compound; case; functional; remark; result
non-crystalline In-Ga oxide of metal composition In:Ga = 1:5; "Ga atom (bonded to 4 O; 2.23 Å from the defect) at interstitial H (charge -1; as H on metal; nearest metals Ga at 1.5 Å, Ga at 2.2 Å, Ga at 2.6 Å, Ga at 3.2 Å and Ga at 3.3 Å)"; DFT (r2SCAN); "such values missed their lab check; a learned potential made the glass; usually not the lowest form at this charge"; "quadrupole coupling C_Q of ⁷¹Ga -16.9 MHz; field-gradient asymmetry η 0.63"
non-crystalline Ga-Zn oxide of metal composition Ga:Zn = 2:1; "Ga atom (bonded to 4 O; 3.70 Å from the defect) at an O vacancy holding one H (charge +1; as H on metal; the missing O was bonded to 2 Ga and 1 Zn; nearest metals Ga at 2.1 Å, Zn at 2.4 Å, Ga at 2.5 Å, Ga at 2.6 Å and Zn at 3.2 Å)"; HSE06 on r²SCAN geometries; "such values missed their lab check; a learned potential made the glass; the sign means little, as η is near 1"; quadrupole coupling C_Q of ⁷¹Ga 11.8 MHz
amorphous In-Ga-Zn-O (In:Ga:Zn = 1:2:1); "Ga atom (bonded to 4 O; 2.75 Å from the defect) at interstitial H (charge -1; as H on metal; nearest metals Ga at 1.6 Å, Zn at 2.6 Å, Ga at 2.8 Å, Zn at 2.9 Å and In at 3.0 Å)"; DFT (r2SCAN); "such values missed their lab check; a learned potential made the glass; usually not the lowest form at this charge; includes a lasting rearrangement of the glass; the sign means little, as η is near 1"; "quadrupole coupling C_Q of ⁷¹Ga 19.3 MHz; field-gradient asymmetry η 0.98"
amorphous In-Ga-Zn-O (In:Ga:Zn = 1:3:6); "Ga atom (bonded to 4 O; 3.20 Å from the defect) at an O vacancy holding two H (charge +2; as one H on metal and a hydroxyl; the missing O was bonded to 4 Zn; nearest metals Zn at 1.8 Å, Zn at 2.1 Å, Zn at 2.7 Å, Zn at 2.9 Å and Ga at 3.5 Å)"; HSE06 on r²SCAN geometries; "such values missed their lab check; a learned potential made the glass"; quadrupole coupling C_Q of ⁷¹Ga -16.7 MHz
non-crystalline In-Ga oxide of metal composition In:Ga = 1:2; Ga atom (bonded to 4 O at 1.79 to 1.89 Å), defect-free, quenched sample 8; LAK on r²SCAN geometries; "such values missed their lab check; a learned potential made the glass"; quadrupole coupling C_Q of ⁷¹Ga -14.1 MHz
amorphous Ga2O3 (a-Ga2O3); Ga atom (bonded to 5 O at 1.87 to 2.09 Å) (the lower in coupling of 2 such), defect-free, quenched sample 6; LAK on r²SCAN geometries; "such values missed their lab check; a learned potential made the glass"; quadrupole coupling C_Q of ⁷¹Ga -27.2 MHz
amorphous In-Ga-Zn-O (In:Ga:Zn = 2:1:3); "Ga atom (bonded to 4 O; 3.38 Å from the defect) at an O vacancy (charge 0; the missing O was bonded to 2 In and 1 Zn; nearest metals In at 2.0 Å, Zn at 2.3 Å, In at 2.6 Å, Zn at 2.6 Å and In at 3.0 Å)"; LAK on r²SCAN geometries; "such values missed their lab check; a learned potential made the glass; it may ionize in a larger cell"; quadrupole coupling C_Q of ⁷¹Ga 18.8 MHz
non-crystalline Ga-Zn oxide of metal composition Ga:Zn = 1:1; Ga atom (bonded to 4 O at 1.82 to 1.89 Å) (the lower in coupling of 2 such), defect-free, quenched sample 6; r²SCAN with semicore states; "such values missed their lab check; a learned potential made the glass"; quadrupole coupling C_Q of ⁷¹Ga 16.5 MHz
non-crystalline Ga-Zn oxide of metal composition Ga:Zn = 1:2; "Ga atom (bonded to 4 O; to 5 O without the defect; 2.42 Å from the defect) at an O vacancy (charge 0; the missing O was bonded to 3 Ga; nearest metals Ga at 1.4 Å, Ga at 1.7 Å, Ga at 2.4 Å, Zn at 3.4 Å and Zn at 3.7 Å)"; LAK on r²SCAN geometries; "such values missed their lab check; a learned potential made the glass; includes a lasting rearrangement of the glass"; quadrupole coupling C_Q of ⁷¹Ga -21.9 MHz
amorphous In-Ga-Zn oxide (In:Ga:Zn = 2:3:1); "Ga atom (bonded to 4 O; to 5 O without the defect; 2.49 Å from the defect) at an O vacancy holding two H (charge 0; as two H on metals; the missing O was bonded to 2 In and 2 Ga; nearest metals Ga at 2.2 Å, In at 2.3 Å, In at 2.4 Å, Ga at 2.5 Å and In at 3.4 Å)"; LAK on r²SCAN geometries; "such values missed their lab check; a learned potential made the glass; the sign means little, as η is near 1"; quadrupole coupling C_Q of ⁷¹Ga 14.4 MHz
amorphous In-Ga-Zn oxide (In:Ga:Zn = 3:2:1); "Ga atom (bonded to 4 O; to 5 O without the defect; 3.30 Å from the defect) at interstitial H (charge -1; as a hydroxyl; nearest metals Ga at 2.3 Å, Ga at 2.5 Å, In at 2.6 Å, In at 3.1 Å and In at 3.2 Å)"; LAK on r²SCAN geometries; "such values missed their lab check; a learned potential made the glass; metals trap two of the electrons, and in HSE06 such forms are almost never as stable as charge +1; includes a lasting rearrangement of the glass"; quadrupole coupling C_Q of ⁷¹Ga -17.7 MHz
non-crystalline In-Ga oxide of metal composition In:Ga = 3:1; "Ga atom (bonded to 6 O; 3.71 Å from the defect) at interstitial H (charge -1; as H on metal; nearest metals In at 1.8 Å, In at 1.9 Å, In at 3.0 Å, In at 3.1 Å and In at 3.1 Å)"; LAK on r²SCAN geometries; "such values missed their lab check; a learned potential made the glass; usually not the lowest form at this charge"; quadrupole coupling C_Q of ⁷¹Ga -27.7 MHz
non-crystalline Ga-Zn oxide of metal composition Ga:Zn = 5:1; "Ga atom (bonded to 4 O; 2.80 Å from the defect) at interstitial H (charge -1; as a hydroxyl; nearest metals Zn at 2.5 Å, Ga at 2.5 Å, Zn at 2.6 Å, Ga at 2.8 Å and Ga at 3.0 Å)"; LAK on r²SCAN geometries; "such values missed their lab check; a learned potential made the glass; metals trap two of the electrons"; quadrupole coupling C_Q of ⁷¹Ga -15.3 MHz
reduced-density amorphous InGaZnO4 (ρ = 5.53 g cm⁻³); "Ga atom (bonded to 4 O; 3.26 Å from the defect) at interstitial H (charge +1; as a hydroxyl; nearest metals In at 2.7 Å, In at 2.8 Å, In at 3.0 Å, Ga at 3.2 Å and Ga at 3.3 Å)"; HSE06 on r²SCAN geometries; "such values missed their lab check; a learned potential made the glass; includes a lasting rearrangement of the glass"; quadrupole coupling C_Q of ⁷¹Ga 18.0 MHz
non-crystalline In-Ga oxide of metal composition In:Ga = 2:1; "Ga atom (bonded to 5 O; 2.95 Å from the defect) at interstitial H (charge -1; as a hydroxyl; nearest metals In at 2.4 Å, In at 2.5 Å, In at 2.5 Å, In at 2.6 Å and Ga at 3.0 Å)"; DFT (r2SCAN); "such values missed their lab check; a learned potential made the glass; metals trap two of the electrons, and in HSE06 such forms are almost never as stable as charge +1; includes a lasting rearrangement of the glass"; "quadrupole coupling C_Q of ⁷¹Ga 11.3 MHz; field-gradient asymmetry η 0.58"
amorphous In-Ga-Zn oxide (In:Ga:Zn = 1:4:1); "Ga atom (with a share of the trapped electrons; neighbours O at 1.86, 1.92 and 1.99 Å; nearest metal Ga at 2.47 Å; 1.73 Å from the defect) at an O vacancy (charge 0; the missing O was bonded to 3 Ga; nearest metals Ga at 1.5 Å, Ga at 1.7 Å, Ga at 2.5 Å, Ga at 3.3 Å and Ga at 3.5 Å)"; DFT (r2SCAN); "such values missed their lab check; a learned potential made the glass; the sign means little, as η is near 1"; "quadrupole coupling C_Q of ⁷¹Ga -26.4 MHz; field-gradient asymmetry η 0.91"